According to r²SCAN+rVV10, against HSE06's band edges, interstitial Cd in MgCd2Te3 (Cc) has a donor level below the CBM of 0.65 eV and an ionisation energy of the defect's deepest level with respect to the closer band edge of 0.76 eV. At the r²SCAN, against HSE06's band edges level, N incorporated on the O sublattice (NO) in alpha-quartz SiO2 shows a donor level below the CBM of 6.40 eV, an acceptor level position above Ev of 3.79 eV, an ionisation energy of the defect's deepest level with respect to the closer band edge of 3.79 eV, a defect emission peak energy of 2.75 eV and a classical energy barrier to non-radiative capture at the defect of 1.52 eV. At the r²SCAN, against HSE06's band edges level, Si incorporated on the S sublattice (SiS) in ordered Cd0.8Zn0.2S (R3m) shows a donor level below the CBM of 1.05 eV, an acceptor level position above Ev of 1.53 eV, an ionisation energy of the defect's deepest level with respect to the closer band edge of 1.05 eV, a defect emission peak energy of 0.51 eV and a classical energy barrier to non-radiative capture at the defect of 0.10 eV. According to a hydrogen-like model (on r²SCAN+rVV10's band mass), Na in an interstitial position (Na(i)) in Hg4BeSe5 (I-4) (remark: a hydrogen-like estimate) has a donor level below the CBM of 0.00 eV and an ionisation energy of the defect's deepest level with respect to the closer band edge of 0.00 eV. At the r²SCAN, against HSE06's band edges level, Cr incorporated on the Nb sublattice (CrNb) in LiNb3O8 (P21/c) shows a donor level below the CBM of 2.57 eV, an acceptor level position above Ev of 2.47 eV, an ionisation energy of the defect's deepest level with respect to the closer band edge of 2.17 eV, a defect emission peak energy of 1.22 eV and a classical energy barrier to non-radiative capture at the defect of 0.30 eV. At the a hydrogen-like model (on r²SCAN's band mass) level, Al in an interstitial position (Al(i)) in zinc-blende CdS (F-43m) (remark: a hydrogen-like estimate) shows a donor level below the CBM of 0.03 eV and an ionisation energy of the defect's deepest level with respect to the closer band edge of 0.24 eV. At the r²SCAN, against HSE06's band edges level, Ru incorporated on the Cu sublattice (RuCu) in CuNbO3 (C2/m) shows a donor level below the CBM of 0.97 eV, an acceptor level position above Ev of 1.69 eV, an ionisation energy of the defect's deepest level with respect to the closer band edge of 1.01 eV, a defect emission peak energy of 0.86 eV and a classical energy barrier to non-radiative capture at the defect of 0.56 eV. At the a hydrogen-like model (on r²SCAN+rVV10's band mass) level, interstitial Al in Ga4SbAs3 (P-43m) (remark: a hydrogen-like estimate) shows a donor level below the CBM of 0.01 eV. At the r²SCAN+rVV10, against HSE06's band edges level, Fe on As's site in AsS2 (P21) shows a donor level below the CBM of 1.92 eV, an acceptor level position above Ev of 1.35 eV and an ionisation energy of the defect's deepest level with respect to the closer band edge of 0.70 eV. At the r²SCAN, against HSE06's band edges level, Ag in an interstitial position (Ag(i)) in hexagonal tungsten bronze-type AlF3 shows a donor level below the CBM of 3.23 eV, an acceptor level position above Ev of 9.29 eV and an ionisation energy of the defect's deepest level with respect to the closer band edge of 3.23 eV. According to r²SCAN, against HSE06's band edges, Cr incorporated on the Si sublattice (CrSi) in 4H-SiC has a donor level below the CBM of 2.64 eV, an ionisation energy of the defect's deepest level with respect to the closer band edge of 0.50 eV and an acceptor level position above Ev of 2.68 eV. At the r²SCAN+rVV10, against HSE06's band edges level, Sb incorporated on the Sn sublattice (SbSn) in MgBeSn2As4 (I-4) shows a donor level below the CBM of 0.48 eV, an acceptor level position above Ev of 1.16 eV and an ionisation energy of the defect's deepest level with respect to the closer band edge of 0.48 eV. According to r²SCAN, against HSE06's band edges, C in an interstitial position (C(i)) in Gd2S3-type Y2O3 (Pnma) has a donor level below the CBM of 0.81 eV and an ionisation energy of the defect's deepest level with respect to the closer band edge of 1.49 eV. According to r²SCAN+rVV10, against HSE06's band edges, Ti on In's site in wurtzite InSb (P63mc) has a donor level below the CBM of 0.22 eV and an ionisation energy of the defect's deepest level with respect to the closer band edge of 0.15 eV. At the r²SCAN+rVV10, against HSE06's band edges level, interstitial Ni in Bi4Te3Se3 (R3m) shows a donor level below the CBM of 0.02 eV and an ionisation energy of the defect's deepest level with respect to the closer band edge of 0.31 eV. According to a hydrogen-like model (on r²SCAN's band mass), interstitial Cu in InGa3O6 (P-1) (remark: a hydrogen-like estimate) has a donor level below the CBM of 0.03 eV.